Computed values

| Compound | Space group | System | Functional | Mean nearest-neighbour distance [Å] | Separation of the film's two opposite outermost atomic planes [Å] | Shortest interatomic distance d_min [Å] |
|---|---|---|---|---|---|---|
| Ga₅Co₄Rh | P4/mmm | (110) surface, 6.1 Å thick film | GGA-PBEsol | 2.438 | 4.362 | 2.365 |
| Ga₄ZnAs₄S | R3m | (112̄0) surface, 6.0 Å thick film | HSE | 2.396 | 4.511 | 2.243 |
| Li₃SbNi₂O₆ | C2/m | (010) surface, 4.5 Å thick film | HSE | 1.976 | 2.759 | 1.961 |
| ZnTa₂Ti₂ | Fmmm | (010) surface, 4.3 Å thick film | r²SCAN | 2.662 | 2.094 | 2.478 |